With DFT-PBEsol, we obtain for rocksalt thorium monoselenide a shear modulus of 30 GPa and a Young's modulus of 84 GPa.